When YAg₃In₂ (C2/m, #12) is calculated with DFT-r2SCAN, the width of hyperbolic range is 0.00 eV and the mean interband ε2 from 800 to 2500 nm is 45.

We ran DFT-r2SCAN on YCu2Al (P63/mmc) and found that its width of hyperbolic range is 0.00 eV and its mean interband ε2 from 800 to 2500 nm is 24.

We ran DFT-r2SCAN on CaYAu₄ (Amm2, #38) and found that its width of hyperbolic range is 0.00 eV and its mean interband ε2 from 800 to 2500 nm is 27.

When Pd₃As₂ (Ibam, #72) is calculated with DFT-r2SCAN, the width of hyperbolic range is 0.00 eV and the mean interband ε2 from 800 to 2500 nm is 43.

When LaNiRhSnSb (P4/nmm) is calculated with DFT-r2SCAN, the width of hyperbolic range is 0.00 eV and the mean interband ε2 from 800 to 2500 nm is 32.

We ran DFT-r2SCAN on Ru₃Rh₅ (Pmm2, #25) and found that its width of hyperbolic range is 0.00 eV and its mean interband ε2 from 800 to 2500 nm is 95.

We ran DFT-r2SCAN on MoRhPd (I4mm, #107) and found that its width of hyperbolic range is 0.00 eV and its mean interband ε2 from 800 to 2500 nm is 73.

When Sr₂MgCu₄Sn₃ (P-4m2, #115) is calculated with DFT-r2SCAN, the width of hyperbolic range is 0.00 eV and the mean interband ε2 from 800 to 2500 nm is 27.

We ran DFT-r2SCAN on Zr₆Ni₂N (C2/m, #12) and found that its width of hyperbolic range is 0.00 eV and its mean interband ε2 from 800 to 2500 nm is 43.

When Ta₅Nb₄Rh₂ (C2/m, #12) is calculated with DFT-r2SCAN, the width of hyperbolic range is 0.00 eV and the mean interband ε2 from 800 to 2500 nm is 69.

When Mg₂Ni₃Sb (R-3m, #166) is calculated with DFT-r2SCAN, the width of hyperbolic range is 0.00 eV and the mean interband ε2 from 800 to 2500 nm is 38.

When LiMgTl (P6₃/mmc, #194) is calculated with DFT-r2SCAN, the width of hyperbolic range is 0.00 eV and the mean interband ε2 from 800 to 2500 nm is 43.

When Ni10SnP3 (P-3m1) is calculated with DFT-r2SCAN, the width of hyperbolic range is 0.00 eV and the mean interband ε2 from 800 to 2500 nm is 48.

We ran DFT-r2SCAN on SrIrInGa (R3m, #160) and found that its width of hyperbolic range is 0.00 eV and its mean interband ε2 from 800 to 2500 nm is 35.

When Nb₁₂RuAu₃ (Pmmm, #47) is calculated with DFT-r2SCAN, the width of hyperbolic range is 0.00 eV and the mean interband ε2 from 800 to 2500 nm is 73.

We ran DFT-r2SCAN on La₃In₂Al (P-3m1, #164) and found that its width of hyperbolic range is 0.00 eV and its mean interband ε2 from 800 to 2500 nm is 39.